Calculated properties

According to harmonic transition-state theory on optB88-vdW//rev-vdW-DF2, the surface step CH₃CH(CH₂)NCHCNC(CH₂)CH₂* + O* → CH₃CH(CH)NCHCNC(CH₂)CH₂* + OH* on the (111) face of nickel (remark: the same calculation in rev-vdW-DF2 missed its lab check on barriers) has a log10 of the forward rate constant in s⁻¹ (200 °C, per site at unit coverages) of 1.7, a log10 of the forward rate constant in s⁻¹ (300 °C, per site at unit coverages) of 3.8, a log10 of the forward rate constant in s⁻¹ (400 °C, per site at unit coverages) of 5.2 and a log10 of the backward rate constant in s⁻¹ (300 °C, per site at unit coverages) of 3.8.